CsRbTeF6 (P3), +1% biaxial strain in the (0001) plane, other dimensions held by DFT-LDA → energy relative to the unstrained cell 0.878 meV/atom, mean in-plane stress, positive in tension 0.717 GPa
Nb₂O₅ (No. 12), +1.6% strain along [100], no Poisson relaxation by SOGGA11 (remark: doubtful: it relaxed to a cell whose proportions differ from the given one's by over 8%) → energy relative to the unstrained cell 1.560 meV/atom, uniaxial stress, positive in tension 2.413 GPa
MnCoPtNi (No. 47), under biaxial strain of +1.5% in the (001) plane, other dimensions fixed by DFT (r2SCAN) → lowest optical phonon at the zone centre (negative if imaginary) 144.8 cm⁻¹
Hf₂Pd₃Ag (No. 99), uniaxial strain ε = +0.5% along [001] by hybrid DFT (HSE06) (remark: without LO-TO splitting) → highest zone-center phonon frequency 185 cm⁻¹
CaInGe (C2/m) by HSE03 → theoretical band gap 0.0 eV
Sr4Sc4In3Ga (I4mm) by PET-MAD-S 1.6 (machine-learned potential) → shear modulus (Hill average) 21.12 GPa, Young's modulus (Hill average) 53.30 GPa, highest zone-centre vibration of the computed cell 236.5 cm⁻¹, energy of mixing from SrScIn and SrScGa in the P4/nmm structure 11.03 meV/atom, Poisson's ratio (Hill average) 0.262, longitudinal speed of sound in a polycrystal 3.965 km/s
Hf₂NbCN (No. 160) by SCAN → theoretical band gap 0.0 eV
V₃Zn (No. 123) by AM05 → density of states within about 0.2 eV of the Fermi level 0.938 states/eV per atom, mean Fermi velocity 2.658 10⁵ m/s